Calculated properties

Formula & System & Functional & Remark & Result \\
\hline
an extra Pd atom in amorphous Cu50Zr50 & relaxed from the largest voids, mean over sites & r2SCAN & a learned potential made the glass & Bader charge of Pd (at rest) -1.68 e; Bader volume of Pd (at rest) 22.2 Å³; magnetic moment of Pd (at rest) 0 μB; distance from Pd to its nearest atom (at rest) 2.51 Å \\
otherwise H-terminated Si(110) & band of the Si-H stretch of SiH bonded to Ge and two Si (one mode per cell) beside the reacting site before the step AsH3(g) → AsH2* + H* (at two bonded surface atoms (bare Ge and bare Ge)), simulation cell of 1.3 nm² & r2SCAN+rVV10 & - & mean length of the stretching bonds 1.497 Å; Cartesian force constant between the bond's two atoms (along the bond) 15.6 eV/Å² \\